Computed values

Crystal & Space group & System & Method & Surface energy per unit area [J m-2] \\
\hline
SrPtGe3 & I4mm & (100) face, film thickness 6.7 Å & DFT-PBEsol & 0.89 \\